Calculated properties

r2SCAN run on YPd2As2 (P-3m1), on the lattice of YCu2As2 finished: resistivity ρ at 300 K = 24.3 micro-ohm cm
revTPSS run on AuCaSb (P6₃mc), uniaxial [11̄00] strain of +1.2% finished: near-Fermi-level density of states (DOS, window half-width ≈ 0.2 eV) = 0.088 states/eV per atom
SCAN+rVV10 run on AlY₃N₄ (R3̄m), constrained to the Sc₃AlN₄ lattice finished: computed band-gap energy = 0.16 eV
r2SCAN+rVV10 run on Mo₃Se₃S₂Te (P1) (remark: without LO-TO splitting) finished: top zone-centre optical mode = 455 cm-1